When a neutral native I interstitial in ordered RbO₃I₀.₅Br₀.₅ (R3m, #160) (30-atom cell, chemical potentials of the pure elements) is calculated with GGA-PBEsol, the E_f is 1.8 eV.

We ran vdW-DF-cx on a neutral Te vacancy (site 1 of 2) in Zn6SSe3Te2 (P3m1) (36-atom cell, from the pure elements) (remark: doubtful: it includes the strain energy of another functional's geometry) and found that its E_f is 3.3 eV.

When a neutral S monovacancy (next to 1 Mo and 2 Re) in a sheet of Mo1 Nb1 Re1 S6 (27-atom cell, chemical potentials of the pure elements) is calculated with PET-OMAD-S (machine-learned potential), the E_f is 2.1 eV.

We ran r²SCAN on a neutral Nb monovacancy in ordered LiTa₀.₅Nb₀.₅O₃ (R3, #146) (40-atom cell, chemical potentials of the pure elements) and found that its E_f is 18.4 eV.